NiCu<sub>3</sub> [Cmmm]
functional: r²SCAN, with independent particles
film's extinction coefficient k at 193 nm: 1.69
film's refractive index n at 193 nm: 1.18
thickness for an optical density of 3 at 193 nm: 66 nm

La<sub>3</sub>HgO [Imma]
functional: r²SCAN, with independent particles
film's extinction coefficient k at 193 nm: 1.49
film's refractive index n at 193 nm: 1.13
thickness for an optical density of 3 at 193 nm: 75 nm

Rb<sub>2</sub>CuSb [Cmcm]
functional: r²SCAN+rVV10 with the gap of HSE06, with independent particles
film's extinction coefficient k at 193 nm: 1.40
film's refractive index n at 193 nm: 0.96
thickness for an optical density of 3 at 193 nm: 81 nm

TiZn<sub>4</sub> [Imma]
functional: r²SCAN, with independent particles
film's extinction coefficient k at 193 nm: 2.58
film's refractive index n at 193 nm: 0.66

calcite-type VBO<sub>3</sub>
functional: r²SCAN+U with the gap of HSE06, with independent particles
film's extinction coefficient k at 193 nm: 0.45
film's refractive index n at 193 nm: 2.11

Ba<sub>2</sub>BiNbO<sub>6</sub> [R-3]
functional: r²SCAN with the gap of HSE06, with independent particles
film's extinction coefficient k at 193 nm: 1.69
film's refractive index n at 193 nm: 2.12

chalcopyrite CdSiAs<sub>2</sub>
functional: r²SCAN with the gap of HSE06, with independent particles
film's extinction coefficient k at 193 nm: 2.52
film's refractive index n at 193 nm: 1.64

Fe<sub>3</sub>Co<sub>4</sub>Si [R-3m]
functional: r²SCAN, with independent particles
film's extinction coefficient k at 193 nm: 1.66
film's refractive index n at 193 nm: 1.74

Mg<sub>3</sub>Rh<sub>3</sub>Sn [R-3m]
functional: r²SCAN, with independent particles
film's extinction coefficient k at 193 nm: 1.54
film's refractive index n at 193 nm: 1.32

Hf3PSe3 [Pm-3m]
functional: r²SCAN+rVV10, with independent particles
film's extinction coefficient k at 193 nm: 1.80
film's refractive index n at 193 nm: 2.12

Mn<sub>6</sub>Fe<sub>7</sub> [I4/mmm]
functional: r²SCAN, with independent particles
film's extinction coefficient k at 193 nm: 1.69
film's refractive index n at 193 nm: 1.07

In4Te3Se [P2/c]
functional: r²SCAN+rVV10, with independent particles
film's extinction coefficient k at 193 nm: 1.62
film's refractive index n at 193 nm: 1.04

YScAl [Cmcm]
functional: r²SCAN, with independent particles
film's extinction coefficient k at 193 nm: 1.80
film's refractive index n at 193 nm: 1.32
thickness for an optical density of 3 at 193 nm: 61 nm

Ta6MoFe [I4/mmm]
functional: r²SCAN, with independent particles
film's extinction coefficient k at 193 nm: 2.99
film's refractive index n at 193 nm: 1.60

Ba6Rh2Ag [P-31m]
functional: r²SCAN+rVV10, with independent particles
film's extinction coefficient k at 193 nm: 1.14
film's refractive index n at 193 nm: 0.99
thickness for an optical density of 3 at 193 nm: 98 nm

La2NiOsO6 [P21/c]
functional: r²SCAN with the gap of HSE06, with independent particles
film's extinction coefficient k at 193 nm: 0.74
film's refractive index n at 193 nm: 2.40
thickness for an optical density of 3 at 193 nm: 139 nm